Computed values

## Ge2 Hf1 O8 Si1 in Cmmm, +3.6% [010] uniaxial strain
PBEsol results
longest distance from Hf to its first shell of neighbours: 2.112 Å
mean transverse strain: -0.235 %

## Hf2 Mg1 O5 in Cmcm
r2SCAN results
longest distance from Hf to its first shell of neighbours: 2.232 Å

## Hf1 O8 Ti1 Zr2 in Cmm2, +0.8% equibiaxial strain in (001)
PBE results
longest distance from Hf to its first shell of neighbours: 2.125 Å
strain normal to the (001) plane: -0.470 %

## Hf1 O8 Ti3 in Immm, -1% [010] uniaxial strain
PBE results
longest distance from Hf to its first shell of neighbours: 2.083 Å
mean transverse strain: 0.111 %